a (100)-oriented Sr2HfS4 surface [No. 55] (18.2 Å slab) was studied in DFT (PBEsol), where its surface energy equals 0.87 J/m2.
Within r2SCAN+SOC, a (110)-oriented VPtGa surface [No. 107] (9.8 Å slab) is found to have a surface energy of 1.84 J/m2.
a (10-10)-oriented Sc2S3 surface [No. 167] (5.5 Å slab) was studied in PET-MAD-S 1.6+D3(BJ) (machine-learned potential), where its surface energy equals 1.10 J/m2.
Within PET-MAD-S 1.6 (machine-learned potential), the (10-10) surface of Ga2AlAs3 [P31m] (12.0 Å film) is found to have a surface energy of 0.69 J/m2.